First-principles data

At the PBEsol on r2SCAN+rVV10 geometries level, a free-standing (001) slab of monoclinic (P21/c) Hf₀.₅Zr₀.₅O₂ with 6 cation layers (Hf and Zr in alternate planes, 2×1 cell, bare, doped with 1 La for Hf and 1 interstitial H per 53 Å² cell, dopants in the outermost cation layer at the face with the lower vacuum level before doping) (remark: not checked against measurements) shows an E_sol (from H₂O and hexagonal La₂O₃, releasing m-HfO₂) of -2.206 eV per La and a ΔE_vac(doped) − ΔE_vac(undoped), both taken as the originally higher-E_vac face minus the originally lower one of 0.53 eV.
According to LDA on r2SCAN+rVV10 geometries, a free-standing (101) film of 6 cation layers cut from tetragonal (P42/nmc) ZrO2 (indexed on a 3.6 × 3.6 × 5.2 Å cell, 1×2 cell, bare, doped with 2 La for Zr and 1 O vacancy per 91 Å² cell, dopants in the second cation layer) (remark: not checked against measurements) has an energy to incorporate lanthanum from hexagonal La₂O₃ while expelling monoclinic ZrO₂ of -0.402 eV per La and a change in vacuum-level discontinuity on dopant incorporation (surface near the dopants minus remote surface) of -0.78 eV.